Calculated properties

double perovskite Ca2AlTaO6(010) surface, 8.1 Å film by rev-vdW-DF2 (remark: doubtful: it includes the strain energy of another functional's geometry) => specific surface energy 1.71 J/m2